Calculations on F3 Li3 Mg1 Ni1 O2 [I4mm, #107] with r²SCAN yield a volume of 8.6 Å³/atom.
With r²SCAN, we obtain for Co1 Ru1 Si2 [P2$_{1}$, #4] a volume of 12.0 Å³/atom.